Simulation summary

- ScSi4Sr [Pbam]: r2SCAN meta-GGA density of electronic states at εF 0.41 per eV per atom